Simulation summary

PBEsol ΔSCF on HSE06 geometries run on Al2O3-on-germanium system with (001) substrate orientation, Ge atom (bonded to 1 N at 1.92 Å and 3 Ge at 2.49 to 2.57 Å; bonded to the added N; 1.8 Å into the Ge from the interface) at a Ge dangling bond (backed by three Ge) with N in place of the Ge (charge -2; 1.2 Å into the Ge from the interface) in a stack (remark: atoms' shifts narrowly missed their lab check; one small model of the interface) finished: core-level Ge 2p binding-energy shift (relative to the same atom without the defect) = -0.21 eV, initial-state part of the Ge 2p shift (relative to the same atom without the defect) = -0.08 eV, final-state (screening) part of the Ge 2p shift (relative to the same atom without the defect) = -0.13 eV
harmonic transition-state theory on r²SCAN+rVV10//rev-vdW-DF2 run on dissociation of adsorbed TaBr5 into TaBr4* and Br* on Si-terminated TaSi2(10-12) bearing 6.5 CH3 per nm², surface cell area 1.53 nm² (remark: the same calculation in rev-vdW-DF2 missed its lab check on clean surfaces' barriers; the saddle has no imaginary mode on a rigid slab; the surface itself rearranges; the layer rearranges into a higher form than its reference, and a lower one may exist; getting through the layer probably has a higher barrier; may be too fast, as any rise to the separated fragments isn't counted) finished: log10 of the reaction probability per collision from the gas (300 °C, if the layer doesn't block it) = -2.8
RPBE on rescaled r²SCAN geometries run on palladium monosilicide (PdSi) [Pnma], unsupported nanowire of diameter 0.99 nm with its axis along [010], made, 18 atoms per unit cell, composition Pd9Si9 (remark: not checked against measurements) finished: excess energy over the bulk crystal (0 K) = 0.492 eV/atom, excess energy per nominal surface area (0 K) = 1.29 J/m²
transition-state theory on r²SCAN+rVV10 run on Ge(111), with one H on each top Ge atom, etch step (*Ge)3GeH + MeOH(g) → (*Ge)3Ge(OCH3) + H2(g) (MeOH replacing H), 1.25 nm² cell (remark: this method missed its lab check on barriers) finished: log10 of the rate of crossing the barrier in s⁻¹ (from the gas at 1 Torr, per free site, 25 °C) = -20.9, log10 of the rate of crossing the barrier in s⁻¹ (from the gas at 1 Torr, per free site, 250 °C) = -11.1, log10 of the rate of crossing the barrier in s⁻¹ (from the gas at 1 Torr, per free site, 600 °C) = -5.7, log10 of the rate constant of crossing the barrier in s⁻¹ (from the adsorbed state, 25 °C) = -13.9, log10 of the rate constant of crossing the barrier in s⁻¹ (from the adsorbed state, 250 °C) = -3.1
DFT-r2SCAN run on a-InGaZnO (In:Ga:Zn = 2:1:2), O atom (neighbours Zn at 1.88 Å (which has 4 O), Zn at 1.93 Å (3 O), In at 2.03 Å (5 O); 2.92 Å from the defect) at an O vacancy holding one H (charge -1; as H on metal; the missing O was bonded to 2 In and 2 Zn; nearest metals In at 2.0 Å, Zn at 2.0 Å, In at 2.1 Å, Zn at 2.3 Å and Ga at 3.4 Å) (remark: such values missed their lab check; a learned potential made the glass; it may ionize in a larger cell; metals trap two of the electrons, and in HSE06 such forms are almost never as stable as charge +1) finished: quadrupole coupling C_Q of ¹⁷O = 3.15 MHz, field-gradient asymmetry η = 0.73
optB88-vdW on rev-vdW-DF2 geometries run on bare AlN(10-10) surface, ordered monolayer of the phosphonic acid C12H27O3P (R-PO(OH)2 → RPO3H* + H*, R = dodecyl, H* on a surface anion), 1-molecule cell, 3.24 molecules/nm² (remark: this kind of calculation missed its lab check; such changes were mostly too negative; protons moved, so the layer isn't quite the equation's product) finished: change in work function on coating (the step in the vacuum level, with no band bending) = 0.64 eV
DFT-HSE06 run on 4H-silicon carbide, C-Cl pair (C(Si)–Cl(C)), hk pair with h on the C sublattice and k on the Si sublattice, net magnetic moment 1 μB when the charge is 0 and 0 μB when it is -1 (remark: the same atoms are lower as another defect; depends on the cell's size; such energies were too low in their lab check) finished: vertical photoionization energy (electron release from charge -1) = 0.78 eV, vertical emission energy if radiative (hole capture at charge -1) = 2.36 eV
r²SCAN on HSE06 geometries run on c-indium(III) oxide, Mg-N pair (Mg(In)–N(O)), charge +2, spin 1, on the In site with 6 O at a mean 2.19 Å, about C1 symmetry, nucleus: Mg with 5 O at 1.99 to 2.16 Å and 1 N at 2.33 Å, part of the defect, 2.33 Å from the atom with the most spin finished: quadrupole coupling eQVzz/h of ²⁵Mg = 18.4 MHz, net spin on the atom (in its Voronoi cell) = 0.007 electrons
rev-vdW-DF2 run on atomic Cl adsorbed on Ru/Si-terminated CsCl-type RuSi(110) precovered with 3.1 PF3 per nm², surface cell area 0.97 nm² finished: net Bader charge on the adsorbate = -0.56 e, work function change on adsorption = 0.09 eV, highest harmonic wavenumber of the adsorbate = 221 cm-1
DFT-r2SCAN run on amorphous GaZnO_x (Ga/Zn = 1/5), O atom (bonded to 1 Ga and 3 Zn; 3.15 Å from the defect) at an O vacancy holding two H (charge +2; as one H on metal and a hydroxyl; the missing O was bonded to 1 Ga and 3 Zn; nearest metals Ga at 1.7 Å, Zn at 2.1 Å, Zn at 2.1 Å, Zn at 2.3 Å and Zn at 3.4 Å) (remark: not checked against measurements; a learned potential made the glass; without the cell's charged background, about 0.2 eV higher per unit of positive charge; with the core hole its sign may differ) finished: initial-state O 1s binding-energy shift (relative to its element's mean in the defect-free film) = 0.16 eV, initial-state O 1s binding-energy shift (relative to the same atom without the defect) = 0.04 eV
DFT-PBEsol run on antipolar orthorhombic (Pbca) Hf0.5Zr0.5O2, clamped to the polar phase's (011) plane at 0% biaxial strain, in its own lowest orientation, one quasi-random Hf16Zr16O64 cell (remark: not checked against measurements) finished: energy relative to the polar Pca21 film = -13.6 meV per formula unit
DFT-PBEsol run on a single Ir adatom on Pd(100) finished: energy change on exchange with a surface atom = -1.048 eV
HSE06 on r²SCAN geometries run on amorphous InGaO_x (In/Ga = 1/2), O atom (neighbours Ga at 1.86 Å (which has 3 O), Ga at 1.86 Å (5 O), In at 2.17 Å (5 O); 2.96 Å from the defect) at an O vacancy with one H 2.5 Å away (charge 0; as H on metal; the missing O was bonded to 1 In and 3 Ga; the metals nearest to the vacant site are Ga at 1.8 Å, Ga at 2.0 Å, Ga at 2.3 Å, In at 2.6 Å and Ga at 3.2 Å) (remark: a learned potential made the glass; this form is never the stable one in HSE06) finished: net s spin on the atom (in its PAW sphere) = 0.005 electrons, net p spin on the atom (in its PAW sphere) = 0.033 electrons
DFT-r2SCAN run on amorphous InGaO_x (In/Ga = 2/1), In atom (bonded to 6 O at 2.07 to 2.30 Å), quenched sample no. 6, free of defects (remark: such values missed their lab check, which had only other elements; a learned potential made the glass) finished: quadrupole coupling C_Q of ¹¹⁵In = -237 MHz, field-gradient asymmetry η = 0.81
r²SCAN+rVV10 run on hydroxyl-covered (0001) face of alpha-Al2O3 with 15.3 bridged OH groups/nm², loss peak (mostly the O-H stretch of OH bonded to two Al; the lower in wavenumber of 2 such) in the infrared difference spectrum (after less before, reacting groups only, field normal to the surface, 20 cm-1 line width) of the step O-H* + HfBr4 → O-HfBr3* + HBr, cell area 1.4 nm² (remark: not checked against measurements; the product may have lower forms) finished: infrared intensity lost (per cell, as that of one line of the same height) = 16 km/mol
r²SCAN with HSE06 band edges run on Al3YN4 [Cm], Mn replacing Al (Mn(Al)), ordered alloy, Wyckoff position 2a, coordinated by 4 N at an average distance of 1.95 Å (remark: less sure for a partly filled d or f shell; the host's gap may be too narrow; this method missed its lab check) finished: transition level above valence band (+3/+1) = 0.83 eV, transition level below conduction band (+3/+1) = 2.88 eV, transition level above valence band (+1/0) = 1.32 eV, transition level below conduction band (+1/0) = 2.39 eV, transition level above valence band (0/-1) = 2.08 eV, transition level below conduction band (0/-1) = 1.63 eV
RPBE on r²SCAN geometries run on pentatitanium trisilicide (Ti5Si3) [P63/mcm], Ca impurity, chemical-potential range limited by precipitation of the pure elements or by vacancies forming spontaneously, without other compounds as competing phases (remark: the same calculation in r2SCAN missed its lab check; this route is in doubt) finished: equilibrium activation energy of diffusion by Ti vacancies, from its most stable site (Ti-rich) = 5.18 eV, equilibrium activation energy of diffusion by Ti vacancies, from its most stable site (Si-rich) = 3.98 eV
PBEsol ΔSCF on r²SCAN+rVV10 geometries run on bare θ-TaN(0001), ending in Ta, surface Ta atom (bonded to 3 N, and to O and C of the adsorbate; level with the adsorbate-free surface's top heavy atom; Ta-N 2.22 to 2.26 Å, Ta-adsorbate O 2.22 Å, Ta-adsorbate C 2.25 Å) beside reacted acetic acid (split into C2H3O (on Ta), O (on Ta) and H (on Ta)), coverage 1.12 per nm² (remark: its lab check passed, but had no case like this; the surface is metastable, as it has a lower form; its calibration, in a metal, may not carry over; other products may be lower) finished: core-level Ta 4f7/2 binding energy (from the Fermi level, calibrated to one measured line) = 22.80 eV
PW6B95-D3(BJ)//ωB97X-D3(BJ) run on ReCl5 + SiHCl3 → Re(SiCl3)Cl4 + HCl (silylation, gas phase) (remark: not checked against measurements; strong spin-orbit coupling is left out; an atom bridges the metal and another atom in the product) finished: reaction enthalpy at 298 K = 40.5 kJ/mol
DFT-r2SCAN run on a-InGaZnO (In:Ga:Zn = 1:3:2), O atom (bonded to 2 Ga and 1 Zn; 3.91 Å from the defect) at interstitial H (charge -1; as a hydroxyl; nearest metals Ga at 2.5 Å, Zn at 2.5 Å, Zn at 2.6 Å, Ga at 2.7 Å and In at 2.9 Å) (remark: such values missed their lab check; a learned potential made the glass; metals trap two of the electrons, and in HSE06 such forms are almost never as stable as charge +1; includes a lasting rearrangement of the glass) finished: quadrupole coupling C_Q of ¹⁷O = 4.54 MHz, field-gradient asymmetry η = 0.41
CCSD(T)//ωB97X-D3(BJ) run on ZrCl4⁻ + AsH3 channel of dissociative attachment to ZrCl4(AsH3) in the gas phase (remark: not checked against measurements) finished: thermochemical threshold energy at 0 K = -1.30 eV
HSE06-D3(BJ)//r²SCAN+rVV10 run on hexacoordinate site on the (100) face of ScF3, reaction Sc(Me2amd)* + F* + H(Me2amd)(g) → Sc(Me2amd)2* + HF(g) (Me2amd = N,N'-dimethylacetamidinate) at a top Sc atom (originally bonded to 6 F), 1.62 nm² surface cell (remark: not checked against measurements; a state may be metastable) finished: reaction energy of the ligand's uptake = 0.94 eV
r²SCAN+rVV10 on rev-vdW-DF2 geometries run on bare Ni(111), ordered monolayer of the sulfonic acid C8H18O3S (R-SO3H → RSO3* + ½ H2, R = octyl), 3.85 molecules per nm², 1 per cell (remark: not checked against measurements) finished: reaction energy per molecule (from the uncoated surface and the gas, negative if favourable) = -2.05 eV, work function of the uncoated surface = 5.03 eV
DFT-r2SCAN run on monoclinic hafnia [P21/c], As replacing O (As(O)), threefold-coordinated O site, charge state +1, As relaxed off-site into an interstitial–vacancy-like configuration finished: distance from As to O (the nearest O among the neighbors of As and of its starting site) = 1.99 Å, stretching force constant between As and O (the nearest O among the neighbors of As and of its starting site) = 5.8 eV/Å², distance from As to O (the 2nd nearest O among the neighbors of As and of its starting site) = 2.47 Å, stretching force constant between As and O (the 2nd nearest O among the neighbors of As and of its starting site) = 0.6 eV/Å², distance from As to Hf (the nearest Hf among the neighbors of As and of its starting site) = 2.49 Å, stretching force constant between As and Hf (the nearest Hf among the neighbors of As and of its starting site) = 12.2 eV/Å²